According to HSE06 ΔSCF on r2SCAN+rVV10 geometries, a surface Si atom (bonded to N and 2 Si, and to O of the adsorbate; 1.6 Å below the adsorbate-free surface's top heavy atom) beside reacted N2O (split into N2 (with no bond to the surface) and O (on Si)) on Si(100)-2×1 surface saturated with H–Si–Si–NH2 dimers, all oriented the same way within a row (coverage 0.85 × 10¹⁴ cm⁻²) (remark: other products may be lower) has a Si 2p3/2 core-level binding energy (CLBE, from the surface's pre-adsorption vacuum level, aligned to one measured peak) of 104.76 eV and a Si 2p3/2 core-level shift with respect to the substrate line of 1.40 eV. At the r2SCAN ΔSCF on r2SCAN+rVV10 geometries level, a Si atom (bonded to 3 C and Cl) of intact adsorbed SiMe3Cl on bare β-Si3N4 (10-10) surface (coverage 0.76 × 10¹⁴ cm⁻²) (remark: its lab check passed, but had no case like this; at best metastable, as a reacted form is lower) shows a Si 2p3/2 core-level binding energy (CLBE, from the surface's pre-adsorption vacuum level, aligned to one measured peak) of 107.76 eV, a Si 2p3/2 core-level shift with respect to the substrate line of 0.37 eV, a Si 2p3/2 initial-state shift vs. the substrate line of -0.02 eV and a core-hole screening contribution to the Si 2p3/2 BE shift relative to the substrate signal of 0.39 eV. According to r2SCAN ΔSCF on r2SCAN+rVV10 geometries, a surface Si atom (bonded to Cl and 2 Ge, and to O of the adsorbate; 2.0 Å below the adsorbate-free surface's top heavy atom) beside reacted RuO4 (split into O2Ru (on Ge and Si), O (on Ge and Si) and O (on Si)) on Si0.5Ge0.5(100)-(2×1), with one Cl on each dimer atom (coverage 0.82 per nm²) (remark: its lab check passed, but had no case like this; one random arrangement of the alloy; other products may be lower) has a Si 2p3/2 core-level binding energy (CLBE, from the surface's pre-adsorption vacuum level, aligned to one measured peak) of 106.63 eV, a Si 2p3/2 core-level shift with respect to the substrate line of 1.32 eV, a Si 2p3/2 initial-state shift vs. the substrate line of 0.71 eV and a core-hole screening contribution to the Si 2p3/2 BE shift relative to the substrate signal of 0.61 eV.